First-principles data

DD-PBE0 on HSE06 geometries run on wurtzite ZnO, S–Li complex (S(O)–Li(Zn)), charge 0, spin 1/2, about Cs symmetry, nucleus: Zn with 3 O at 1.93 to 1.95 Å and 1 S at 2.30 Å, 2.3 Å from the atom with the most spin (remark: this charge is never the stable one; the isotropic part lacks core polarization) finished: isotropic part of the zinc-67 hyperfine coupling = -14.3 MHz, axial component (A∥ − A_iso)/2 of the ⁶⁷Zn hyperfine tensor = 2.20 MHz